First-principles data

Formula & Space group & Theory & Average longitudinal optical (LO) phonon energy [meV] \\
\hline
Ba3Ir(CN)3 & P63/m & r2SCAN & 30 \\
Sr$_4$LiB$_3$N$_6$ & Im$\bar{3}$m & r2SCAN & 31 \\
InSiTe & R$\bar{3}$m & r2SCAN+rVV10 and r2SCAN & 20 \\
Ag$_2$SrSiSeS$_3$ & P1 & r2SCAN & 22 \\
AlGaMgTe$_2$Se$_2$ & P1 & r2SCAN+rVV10 and r2SCAN & 32 \\
ordered Ba$_{0.5}$Sr$_{0.5}$As & P$\bar{6}$2m & r2SCAN+rVV10 and r2SCAN & 20 \\
CuYBaS$_3$ & Cmcm & r2SCAN & 31 \\
Au$_2$Ba$_5$O$_8$ & I4/mmm & r2SCAN & 37 \\
RhErSr$_3$O$_6$ & R$\bar{3}$c & r2SCAN & 52 \\
orthorhombic perovskite ZrCaS$_3$ & - & r2SCAN & 39 \\
BiSr$_2$SbO$_6$ & C2/m & r2SCAN & 56 \\
ZnO & F$\bar{4}$3m & r2SCAN & 69 \\
RhSiTe3 & R-3 & r2SCAN+rVV10 and r2SCAN & 17 \\
CaGeSe$_2$ & Pm & r2SCAN+rVV10 and r2SCAN & 22 \\
LaSbS3 & P21/c & r2SCAN+rVV10 and r2SCAN & 26 \\
Sr5In2P6 & Pbam & r2SCAN+rVV10 and r2SCAN & 31 \\